First-principles data

* orthorhombic NaSr$_5$Sn$_2$Bi [Imm2]: PBE formation energy -0.6 eV per atom
* tetragonal Sr$_4$NiTaO$_8$ [P4/nmm]: r2SCAN+U formation energy -2.9 eV per atom
* Pa2O5 [R-3m]: r2SCAN formation energy -3.8 eV per atom
* Y2V2O7 [Fd-3m]: r2SCAN+rVV10 formation energy -3.3 eV per atom
* tetragonal Ba$_2$MnF$_6$ [I4/mmm]: r2SCAN+U formation energy -3.8 eV per atom
* orthorhombic ScTiBeSi$_2$ [Cmcm]: r2SCAN formation energy -0.6 eV per atom
* cubic KCaBr$_3$ [Pm$\bar{3}$m]: r2SCAN formation energy -2.1 eV per atom
* cubic SrPdO$_3$ [Pm$\bar{3}$m], without spin polarization: r2SCAN formation energy -1.5 eV per atom
* A-site-ordered perovskite CaCu$_3$V$_4$O$_{12}$: PBE formation energy -1.9 eV per atom
* BaIrSi3 [I4mm]: r2SCAN formation energy -0.6 eV per atom
* Co3NiAlSi3 [R3]: r2SCAN formation energy -0.5 eV per atom
* trigonal NiV$_2$O$_6$ [P$\bar{3}$1m]: PBE formation energy -1.9 eV per atom
* Zr2N2S [P63/mmc]: PBE formation energy -1.7 eV per atom
* BiFeO3 [P213]: PBE+U formation energy -1.5 eV per atom
* tetragonal Ta$_2$Si [P4/nmm]: PBE formation energy -0.4 eV per atom; vs measured: Ta2Si (I4/mcm): formation enthalpy -30 kcal/mol (298 K)
* LiInSn2 [P212121]: r2SCAN formation energy -0.1 eV per atom
* K5AlO4 [P-4m2], no spin: r2SCAN formation energy -1.8 eV per atom
* monoclinic LiSbS$_2$ [C2/c]: r2SCAN+rVV10 formation energy -0.8 eV per atom
* tetragonal RbAgC$_2$ [P4/mmm]: r2SCAN formation energy 0.3 eV per atom
* rhombohedral Li$_3$BiO$_3$ [R$\bar{3}$]: HSEsol formation energy -1.6 eV per atom
* tetragonal Sr$_2$FeO$_2$(BO$_3$) [P$\bar{4}$2$_1$m]: r2SCAN+U formation energy -2.7 eV per atom
* MoFe2B4 [Immm]: r2SCAN formation energy -0.3 eV per atom
* LiBa2OsO6 [Fm-3m]: PBE formation energy -2.1 eV per atom
* orthorhombic Li$_4$SmTl$_3$ [Ima2]: r2SCAN formation energy -0.3 eV per atom